Calculated properties

Formula & Space group & Method & Volume [Å³ per atom] \\
\hline
SrCa2LaRu intermetallic & P4/mmm & r2SCAN+rVV10 & 35.7 \\